According to ωB97X-D3(BJ), gaseous acac⁻ (singlet, anion of: the neutral radical of the acetylacetonato ligand) has a shortest C–H bond of 1.095 Å, a longest C–H bond distance of 1.101 Å, a shortest C–C bond distance of 1.417 Å, a length of the longest carbon–carbon bond of 1.538 Å and an internuclear distance of the C–O bond of 1.250 Å.
According to r²SCAN on HSE06 geometries, N on C's site next to a vacancy of Si in 3C-SiC (F-43m) (3C polytype, charge 0, spin 3/2, about C3v symmetry, nucleus: Si with 4 C at 1.88 to 1.89 Å, 4.61 Å from the atom with the most spin, mean of 6 alike) (remark: a state with opposed spins is lower; not HSE06's ground state; the isotropic part lacks core polarization) has a ²⁹Si isotropic hf coupling (Axx + Ayy + Azz)/3 of -2.36 MHz and an axial spin-dipolar term b of the ²⁹Si A-tensor (A∥ = a_iso + 2b) of -0.44 MHz.